First-principles data

compound & system & method & remark & ε(-1/-2) − E$_{VBM}$, GaN [eV] & ε(-1/-3) − E$_{VBM}$, GaN [eV] & ε(-2/-3) − E$_{VBM}$, GaN [eV] \\
\hline
V_N near the Al$_{2}$O$_{3}$/GaN(0001) interface & 1.5 Å inside GaN from interface 1, Al$_{2}$O$_{3}$/GaN on the (0001) Ga face & r²SCAN & one site in one model; one charge is only metastable; the same calculation in HSE06 missed its lab check & 3.42 & 3.46 & 3.51 \\